1. short-circuited RuO2(100)/Pca2_1-Hf0.5Zr0.5O2(001)/RuO2(100) heterostructure with each electrode terminated by its O plane, 8 cation planes thick, ordered alloy, rutile RuO2 strained to fit the film, abrupt single-domain model, polarization counted from cubic fluorite, with 1 O added for each outermost cation at its top interface, polarized away from the top interface, at the interface that the polarization points away from: r2SCAN+rVV10 (remark: not checked against measurements; the film reconstructed here) areal density of O-O bonds 3.8 per nm², shortest length of O-O bonds 1.43 Å, mean length of O-O bonds 1.45 Å